First-principles data

## Mn substituting for Al at the Σ5 (210)[001] symmetric tilt grain boundary in CsCl-type RuAl, 0.84 solute atoms per nm²
PBEsol + Landauer transport results
remark: the same calculation in r2SCAN missed its lab check on pure metals' clean boundaries; what a magnetic solute adds depends strongly on the functional; may not be converged
spin-up RA product: 3.58 fΩ m²
specific resistance of the spin-down channel: 3.53 fΩ m²